orthorhombic SiP2 (Pbam), electrons
functional: r²SCAN+SOC
highest power factor normalised by the relaxation time at 300 K: 25 ×10¹⁰ W/(m K² s)
highest power factor normalised by the relaxation time at 600 K: 64 ×10¹⁰ W/(m K² s)
highest power factor normalised by the relaxation time at 900 K: 94 ×10¹⁰ W/(m K² s)

As2SeS2 (P21/c)
functional: HSE06+SOC
ratio of electrical conductivity to relaxation time at 900 K without doping: 0.00011 ×10¹⁸ per Ω m s